In on Al's site near the interface of Al2O3 on As-terminated In0.5Ga0.5As(001), 0.2 Å into the amorphous Al2O3 from interface 1, the upper As-terminated (001) face of In0.5Ga0.5As against Al2O3, at a site bonded to 1 As + 4 O; hybrid DFT (HSE06) (remark: one site in one model; shallow levels aren't counted; includes a wider rearrangement of the stack); stable charge state q at EF = EV (In0.5Ga0.5As): 0.00 e; most stable defect charge when the Fermi energy is at the bottom of the In0.5Ga0.5As conduction band: -1 e